crystal  symmetry  case  method  calculated bandgap [eV]
TlSnF3  Pm-3m  at 1.5 GPa  HSE06@PBE  0.68
Sn2GeSiO8  P3, No. 143  -  HSE06@PBE  4.50
ScLuO3  P3m1, No. 156  under 10 GPa pressure  MS2  4.06
Ga6P5As  P3m1  -  HSE06@PBE  1.99